r2SCAN+rVV10//rev-vdW-DF2 gives Ni(acac)2 adsorbed on Al/Ni-terminated NiAl(110) precovered with 1.2 acac per nm² (1.64 nm² cell, acac: acetylacetonate) (remark: the same calculation in rev-vdW-DF2 missed its lab check on clean surfaces) a change in adsorption energy from the clean surface (positive if weaker) of -0.05 eV. RPBE//rev-vdW-DF2 predicts that Al(CH₃)₃/Al₃Ta(110) (Al-terminated, Al precoverage 17.2 nm⁻²) (1.4 nm² cell) (remark: the same calculation in rev-vdW-DF2 missed its lab check on clean surfaces; an adsorbed state may be short-lived; it binds differently on the clean surface) has a change in adsorption energy from the clean surface (positive if weaker) of 0.29 eV. rev-vdW-DF2 predicts that H2O adsorbed on Ru(10-15) precovered with 1.2 dmpd per nm² (1.69 nm² cell, dmpd: 2,4-dimethylpentadienyl) (remark: this method missed its lab check on clean surfaces; the clean surface's cell may differ in width) has a change in adsorption energy from the clean surface (positive if weaker) of 0.03 eV. r2SCAN+rVV10//rev-vdW-DF2 predicts that SiH₂I₂ adsorbed on a PtSi(011) slab (axes b < a < c), Si-terminated and precovered with 15.8 Si per nm² (1.58 nm² cell) (remark: the same calculation in rev-vdW-DF2 missed its lab check on clean surfaces; the search may have missed a lower arrangement of the layer; it binds differently on the clean surface) has a change in adsorption energy from the clean surface (positive if weaker) of 0.02 eV. r2SCAN+rVV10//rev-vdW-DF2 predicts that the CH₂OH adsorbate on Mo(321) precovered with acetylacetonate (acac) at an areal density of 1.8 nm⁻² (1.67 nm² cell, acac: acetylacetonate) (remark: the same calculation in rev-vdW-DF2 missed its lab check on clean surfaces; the layer has a lower arrangement that the search missed; the clean surface's cell may differ in width) has a change in adsorption energy from the clean surface (positive if weaker) of 0.07 eV. rev-vdW-DF2 predicts that SiI2 adsorbed on Si-terminated Mo3Si(110) precovered with 4.4 Cl per nm² (1.35 nm² cell) (remark: this method missed its lab check on clean surfaces; an adsorbed state may be short-lived) has a change in adsorption energy from the clean surface (positive if weaker) of 0.06 eV. rev-vdW-DF2 predicts that the Si₂H₆/CoSi(100) adsorption system (Co/Si-terminated, 4.3 PF₃/nm² preadsorbed) (1.17 nm² cell) (remark: this method missed its lab check on clean surfaces; an adsorbed state may be short-lived; it may split as it lands) has a change in adsorption energy from the clean surface (positive if weaker) of 1.14 eV. optB88-vdW//rev-vdW-DF2 predicts that the SiH₃ adsorbate on Rh(211) precovered with acetylacetonate (acac) at an areal density of 1.7 nm⁻² (1.78 nm² cell, acac: acetylacetonate) (remark: the same calculation in rev-vdW-DF2 missed its lab check on clean surfaces; an adsorbed state may be short-lived; a bond is so stretched that an adsorbate may be little more than its pieces; the clean surface was searched harder than the layer; the clean surface's cell may differ in width) has a change in adsorption energy from the clean surface (positive if weaker) of 0.31 eV. RPBE//rev-vdW-DF2 gives Ni(CH₂CHCH₂)₂ on N(CH₃)₂-precovered (2.9 nm⁻²) Ni-terminated δ-Ni₂Si(100), b<a<c (1.05 nm² cell) (remark: the same calculation in rev-vdW-DF2 missed its lab check on clean surfaces; the layer rearranges into a higher form than its reference, and a lower one may exist; an adsorbed state may be short-lived; it binds differently on the clean surface) a change in adsorption energy from the clean surface (positive if weaker) of 2.25 eV. optB88-vdW//rev-vdW-DF2 gives atomic Al adsorbed on Al/Sc-terminated Al3Sc(111) precovered with 15.3 Al per nm² (2.03 nm² cell) (remark: the same calculation in rev-vdW-DF2 missed its lab check on clean surfaces; an adsorbed state may be short-lived; the clean surface's cell may differ in width) a change in adsorption energy from the clean surface (positive if weaker) of 0.32 eV. RPBE//rev-vdW-DF2 predicts that the Ni(CO)₄/NiSi(111) adsorption system (Ni/Si-terminated, 3.5 CH₃/nm² preadsorbed) (1.16 nm² cell) (remark: the same calculation in rev-vdW-DF2 missed its lab check on clean surfaces; an adsorbed state may be short-lived; it binds differently on the clean surface) has a change in adsorption energy from the clean surface (positive if weaker) of -0.26 eV.